Simulation summary

As on C's site in 4H-SiC in P63mc (4H polytype, hexagonal (h) C site, charge +1, no free-carrier scattering, 1e20 defects/cm³, averaged over directions) was studied in r2SCAN + T-matrix and Boltzmann transport (remark: this method missed its lab check on dopants that give free carriers; the defect's scattering is probably a little low), where its lattice thermal conductivity at 300 K (with only the defect's force-constant change) equals 327 W/(m K).